the gas-phase reaction PCl3 + H2O → PCl2(OH) + HCl | PBE0-D3(BJ) (remark: not checked against measurements) | molar enthalpy of reaction, Δ_rH_m, at 298 K: -18.5 kJ mol⁻¹ | reaction entropy at 298 K and 1 bar: 1 J/(mol K)
calcium fluoride (CaF2) [Fm-3m, cubic], Cl_F-Vac_F pair, lowest-energy structure on the migration pathway | PBEsol (remark: not checked against measurements) | relaxation volume ΔV_rel of the +1 charge state, Fermi energy at the valence band edge: 15.3 Å³ | relaxation volume for q = +1, EF at the CBM: 26.2 Å³
reaction MoOCl4* + SiCl3* → MoOCl3* + SiCl4* on Si-terminated hexagonal MoSi2(10-11) | r2SCAN+rVV10//rev-vdW-DF2 (remark: the same calculation in rev-vdW-DF2 missed its lab check; further bonds break past the saddle) | ETS − EIS, with the reactants adsorbed separately as the initial state: 1.07 eV
HexSH adsorbed on bare monoclinic WO3(001), molecularly adsorbed at 0.92 per nm² | HSE06-D3//r2SCAN+rVV10 (remark: not checked against measurements) | electronic adsorption energy ΔE_ads, exothermic negative: -1.50 eV
(2×1) dimer reconstruction of silicon (100) bearing one chemisorbed hydrogen atom on each dimer atom, reaction Si-H* + TaCl5 → Si-TaCl4* + HCl (ligand exchange on a hydrogen-ended surface), in-plane supercell area of 1.18 nm² | RPBE//r2SCAN+rVV10 (remark: not checked against measurements) | ΔE‡ relative to the adsorbed reactants: 1.57 eV | energy of the transition state with respect to the infinitely separated reactants: 1.97 eV | ΔE‡_rev (adsorbed products → TS): 0.21 eV | overall barrier height including desorption, max(Ej − Ei) over all states i and later states j: 1.97 eV
tetragonal magnesium fluoride, Zr_Mg defect, μi = μi(pure element) for every species | rev-vdW-DF2 with HSE06 band edges (remark: an unsure finite-size correction; not checked against measurements) | defect formation energy with EF halfway between the VBM and CBM: 0.55 eV | defect charge state q (EF at midgap): 2 e
MoSi2(110)/w-AlN(0001)/MoSi2(110) heterostructure under short-circuit boundary conditions, 8 cation planes thick, tetragonal MoSi2 strained to fit the film, abrupt single-domain model, polarized from bottom to top, with one N moved from the film's outermost layer into the electrode at the top interface, one per 75 Å², neutral cell | PBEsol with a finer k-mesh on r2SCAN+rVV10 geometries (remark: not checked against measurements; an electrode reconstructed; includes the electrode's rearranging) | energy to remove that N from the film and insert it into the electrode: 4.25 eV
CH3I on Si-terminated RhSi(011) in the MnP structure, indexed with b < a < c | detailed balance with unit sticking on optB88-vdW//rev-vdW-DF2 (remark: the same calculation in rev-vdW-DF2 missed its lab check on binding energies) | log10(kd/s⁻¹) for desorption at 200 °C: 8.0 | log10(kd/s⁻¹) for desorption at 300 °C: 9.2 | log10(kd/s⁻¹) for desorption at 400 °C: 9.9
MgO(100) (clean surface), Cl atom (bonded to Si, and to Mg of the surface; one of 4 alike) of intact adsorbed SiCl4, surface coverage 0.71 nm⁻² | PBEsol ΔSCF on r2SCAN+rVV10 geometries (remark: its lab check passed, but had no case like this; a bond of the surface opens) | Cl 2p3/2 core ionization energy (relative to the vacuum level of the surface with no adsorbate, calibrated using one experimental peak): 203.89 eV
SF6 adsorption complex on Si0.5Ge0.5(100)-(2x1) at an hydrogen coverage of one atom per dimer atom, molecularly adsorbed at 0.82 per nm² | r2SCAN+rVV10 (remark: not checked against measurements; one random arrangement of the alloy; at best metastable, as a reacted form is lower in r2SCAN+rVV10) | electronic adsorption energy ΔE_ads, exothermic negative: -0.25 eV
first transition state in the aqueous cleavage of the Sn-O bond of Sn(OH)3-OSn(OH)3 (a cluster model of SnO2) by NH2OH (by its O), 3 further explicit waters, etchant at 1 mol/L, a path on which the metal first binds the new group; at this point: Sn-O forms | B3LYP-D4/C-PCM | d(Sn–O) for the bond to the leaving group: 2.136 Å | imag. freq. (abs. value): 64 1/cm | r(Sn–O, forming): 3.262 Å | angle of the bond being formed to the leaving-group bond: 80 degrees
P-4m2 Si3Ge with 2.5×10²⁰ In atoms/cm³ occupying 0.694% of the Si positions, ordered alloy, periodic array of neutral dopants, site beside 2 Si and 2 Ge, at the undoped r2SCAN lattice, site symmetry mm2, no spin-orbit coupling | r2SCAN (remark: the same calculation in HSE06 missed its lab check; another form is close in energy, and other methods may prefer it) | hole optical mass from rigid-band filling of the pure host to the same carrier concentration: 0.317 m0 | unscreened plasma frequency ħω_p (rigid-band model of the undoped host, same hole density): 1.05 eV
amorphous Al2O3 with 7.2 OH per nm², bis(cyclopentadienyl)cobalt adsorbed, 1.11 nm² cell | r2SCAN+rVV10 (remark: one patch of a glass that a learned potential made; the slab has a lower form) | supercell dipole moment change due to adsorption, positive when the positive end points to the vacuum: 0.12 e Å | zero-point vibrational energy correction to E_ads: 0.05 eV | harmonic adsorption entropy at 250 °C and 1 bar: -171 J/(mol K)
a-InGaZnO4 obtained at a quenching rate of 270 K ps⁻¹, In atom (bonded to 6 O at 2.09 to 2.35 Å), quenched sample no. 1, free of defects | HSE06 on r2SCAN geometries (remark: such values missed their lab check, which had only other elements; a learned potential made the glass) | quadrupole coupling constant C_Q of ¹¹⁵In: 133 MHz
an isolated pair of neutral H and Sc atoms, lowest electronic state found, spin-unrestricted | scalar-relativistic r2SCAN | expectation value of S² at a separation of 0.6 Å: 0.00 | expectation value of S² at a separation of 0.7 Å: 0.00 | expectation value of S² at a separation of 0.8 Å: 0.00 | expectation value of S² at a separation of 0.9 Å: 0.00 | expectation value of S² at a separation of 1 Å: 0.00 | expectation value of S² at a separation of 1.1 Å: 0.00
GaEt3 adsorbed on amorphous SiO2 with 4.1 Si-CH3 per nm², molecularly adsorbed at 0.69 per nm² | r2SCAN+rVV10 (remark: one small patch, and a learned potential made the glass) | surface distortion energy: 0.03 eV | adsorbate contribution to the deformation energy: 0.13 eV | interaction energy of the deformed adsorbate and surface: -0.90 eV | E_ads,nl (nonlocal dispersion part of the adsorption energy): -0.44 eV